DFT results

According to r2SCAN, the As_Ge defect (next to 1 Ge and 3 Si) in GeSi2 (P1) (1 in 8) (remark: doubtful: it includes the strain energy of another functional's geometry) has a ΔE_sub of 0.49 eV. At the PBE level, the Bi_Zr defect in C2SiZr (P63mc) (1 in 8) shows a ΔE_sub of 4.43 eV.